Simulation summary

When the band of the antisymmetric C-H stretch of CH2 bonded to C and Zn (mixed with the antisymmetric C-H stretch of CH3 bonded to C; one mode per cell) at the reacting site after the step ZnEt2 → ZnEt* + Et* on bare Rh(111) (1.0 nm² cell) is calculated with DFT-PBEsol (remark: not checked against measurements; the product may have lower forms), the infrared intensity (per cell, field normal to the surface) is 0.0 km/mol.
We ran HSE06 on r2SCAN geometries on an O atom (bonded to 1 In and 2 Ga; 3.37 Å from the defect) at an O vacancy (charge +2; the missing O was bonded to 1 In and 2 Ga; nearest metals Ga at 2.5 Å, In at 2.7 Å, In at 3.4 Å, Ga at 3.6 Å and Ga at 3.7 Å) in a-In-Ga-O (cation ratio In:Ga = 1:5) (remark: such values missed their lab check; a learned potential made the glass; includes a lasting rearrangement of the glass) and found that its quadrupole coupling C_Q of ¹⁷O is 5.55 MHz.
When P-on-In defect near the interface of Al<sub>2</sub>O<sub>3</sub> on an In-terminated InP(001) substrate (0.9 Å into the InP from interface 1, the upper cation-terminated (001) face of InP against Al2O3, at a site bonded to 2 O + 2 P, Fermi level at the VBM of InP, against black P and tetragonal In) is calculated with HISS (remark: one site in one model; includes a wider rearrangement of the stack; a hybrid's energy for a metal is a doubtful reference; not checked against measurements), the formation energy (charge 0) is 0.85 eV and the formation energy (charge -2) is 4.88 eV.
When the polar Pca2₁ phase of HfO<sub>2</sub> with 9.38 cat.% Ga and 9.38 cat.% V (stress-free, one quasi-random Hf26Ga3V3O64 cell, single domain, axis 1 the long one and 3 along the polarization as counted from fluorite) is calculated with r2SCAN+rVV10 (remark: not checked against measurements; uncertain, as one strain is very soft), the piezoelectric constant d31 is -14.0 pm/V, the piezoelectric constant d32 is -1.6 pm/V, the piezoelectric constant d15 is -13.5 pm/V and the piezoelectric constant d24 is 7.7 pm/V.
We ran HSE06-D3(BJ)//r2SCAN+rVV10 on the etch step (*Si)2SiCl2 → the surface without it + SiCl2(g) (SiCl2 leaving; once the site has reacted with 1 Cl2) on Si(111), with one Cl on each top Si atom (1.15 nm² cell) (remark: r2SCAN+rVV10 missed its lab check on barriers; a structure isn't fully relaxed; an adsorbed atom starts beneath the surface; includes the strain of a crowded layer; its electronic state is in doubt; other bonds change too) and found that its reverse barrier (from the adsorbed products) is 0.63 eV.
We ran DFT-r2SCAN on an ordered alloy with Be substituting for 1 of 16 Ge atoms in germanium (Ge) (space group #227) (neutral Ge15Be cell of symmetry R3m, in tension along [111], other stresses relaxed) and found that its volume change (at 15% tensile strain) is 10.0 %, its volume change (at 17.5% tensile strain) is 12.1 %, its volume change (at 20% tensile strain) is 14.1 %, its volume change (at 21.1% tensile strain) is 15.3 %, its volume change (at 22.5% tensile strain) is 16.6 % and its volume change (at 25% tensile strain) is 24.8 %.
When a Zn atom (bonded to 4 O at 1.96 to 2.02 Å; 2.5 Å from the defect's centre; 3.9 Å into the amorphous InGaZnO4 from the interface) at an O vacancy with added H (charge +3; 1.6 Å into the amorphous InGaZnO4 from the interface) in a stack of amorphous Al<sub>2</sub>O<sub>3</sub>/amorphous InGaZnO<sub>4</sub> heterostructure is calculated with HSE06 ΔSCF (remark: atoms' shifts narrowly missed their lab check; one small model of the interface; includes a wider rearrangement of the stack; an unsure alignment; atoms move off their sites; the passivant doesn't stay bonded at the defect), the core-level Zn 2p binding-energy shift (relative to the same atom without the defect) is 0.94 eV.
We ran ωB97M-V/SMD//B3LYP-D4 on Zr-O bond breaking by OH⁻(aq) in ZrO<sub>2</sub> modeled as a Zr(OH)<sub>3</sub>-OZr(OH)<sub>3</sub> cluster (3 further explicit waters, etchant at 1 mol/L, hydrolysis) (remark: this method missed its lab check; includes the metal's uptake of water; the metal may hold too few waters; forms with a further bridge, which can be much lower, were left out) and found that its Gibbs energy of the reactant complex relative to the separated reactants (25 °C) is -119.1 kJ/mol and its Gibbs energy of the transition state relative to the separated reactants (Zr-O breaks, 25 °C) is -71.8 kJ/mol.
When the dissociation of adsorbed SiHCl<sub>3</sub> into adsorbed SiCl<sub>3</sub> and H on the F-covered, Si-terminated NbSi<sub>2</sub>(10-12) surface (16.3 F nm⁻²) (1.53 nm² cell) is calculated with r2SCAN+rVV10//rev-vdW-DF2 (remark: the same calculation in rev-vdW-DF2 missed its lab check on clean surfaces' barriers; the layer has a lower arrangement that the search missed; the barrier may be too high, as the path starts above the reactants' lowest state; the surface itself rearranges; the layer rearranges into a higher form than its reference, and a lower one may exist; may include a further rebuilding of the surface; the clean surface's value is doubtful), the energy of the transition state less that on the clean surface, both relative to the gas is 3.40 eV.
We ran PBE0-D3(BJ)/SMD//B3LYP-D4 on Ti-O bond scission by aqueous HF<sub>2</sub>⁻ in Ti(OSiH<sub>3</sub>)<sub>2</sub>(OH)-OSiH<sub>3</sub> (a model cluster for Ti silicate) (3 further explicit waters, etchant at 1 mol/L, a path on which the metal first binds the new group) (remark: this method missed its lab check; the change with temperature is unreliable; rough, as its top isn't a saddle; the metal has fewer neighbors than in many solids, so may react far more easily than its film; the metal may hold too few waters; ωB97M-V's barriers on metals are below measured ones; forms with a further bridge, which can be much lower, were left out) and found that its log10 of the Eyring rate per bond in s⁻¹ (80 °C, 1 mol/L of etchant) is 6.0.
We ran r2SCAN+rVV10 on a C atom (bonded to O and 2 C; one of 2 alike) of intact adsorbed acetylacetone (enol) on fluorinated wurtzite ZnO(10-10), with 11.9 F per nm² (coverage 0.75 per nm²) (remark: the surface is metastable, as it has a lower form; at best metastable, as a reacted form is lower; a bond of the surface opens) and found that its bond length C-O is 1.29 Å, its shortest bond length C-C is 1.40 Å, its longest bond length C-C is 1.49 Å and its height above the adsorbate-free surface's top heavy atom is 2.0 Å.
When gaseous AlMe3(OH2) (name: aquatrimethylaluminium) is calculated with G0W0@ωB97X-D3(BJ)//ωB97X-D3(BJ) (remark: not checked against measurements), the binding energy of occupied level 8 (counted from the highest, with levels of like energy grouped) is 21.2 eV, the binding energy of occupied level 9 (counted from the highest, with levels of like energy grouped) is 21.6 eV and the binding energy of occupied level 10 (counted from the highest, with levels of like energy grouped) is 34.5 eV.
When an Au<sub>Si</sub> center in silicon carbodiimide nitride (Si<sub>2</sub>CN<sub>4</sub>) (space group #41) (with the pure elements as reservoirs) is calculated with rev-vdW-DF2 with HSE06 band edges (remark: not converged with the cell's size; not checked against measurements), the formation energy with Fermi level in mid gap is 7.60 eV and the most stable charge with Fermi level in mid gap is -2 e.
When an isolated slab with 6 metal-atom layers built from bulk ferroelectric Pca21 Hf<sub>0.5</sub>Zr<sub>0.5</sub>O<sub>2</sub> in the (100) orientation (polar axis c, Hf and Zr in alternate planes, with 2 H2O taken up on each face per 26 Å² cell) is calculated with r2SCAN+rVV10 (remark: not checked against measurements), the surface stress along the cell's 5.04 Å edge (positive if tensile) is 0.49 N/m, the surface stress perpendicular to the cell's 5.04 Å edge (positive if tensile) is -1.20 N/m and the magnitude of the shear surface stress along the cell's 5.04 Å edge is 1.28 N/m.
When the band of the symmetric Si-C stretch of CH3 bonded to Mo and Si (one mode per cell) at the reacting site before the step F* + SiMe3* → SiMe3F (earlier: SiMe3F dissociates at its bond to F) on clean Mo(110) (1.1 nm² cell) is calculated with r2SCAN+rVV10, the mean length of the stretching bonds is 1.919 Å and the Cartesian force constant between the bond's two atoms (along the bond) is 10.0 eV/Å².
We ran DFT-r2SCAN on a Sn<sub>P</sub> center in zinc blende aluminium phosphide (space group #216) (charge +1, 2 unpaired electrons) (remark: rough, as its electronic state depends on the k-points) and found that its on-site force constant of Sn (softest direction) is 4.7 eV/Å², its on-site force constant of Sn (intermediate direction) is 4.7 eV/Å² and its on-site force constant of Sn (stiffest direction) is 11.1 eV/Å².